Calculated properties

crystal & functional & Ge-Br internuclear distance to the outgoing ligand in the undissociated reactant [angstrom] & total Wiberg-Mayer bond order to the leaving ligand & relaxed force constant of the bond that breaks [N/m] & total Bader charge of the departing ligand in the reactant complex [e] & vertical bond dissociation energy, electronic energy only [kJ mol⁻¹] \\
\hline
the gas-phase reaction GeHBr3 → GeHBr2 + Br & PBE0-D3(BJ) & 2.281 & 0.94 & 217 & -0.43 & 334 \\
gas-phase reaction GeMe3Br → GeMe3 + Br & PBE0-D3(BJ) & 2.337 & 0.86 & 181 & -0.56 & 396 \\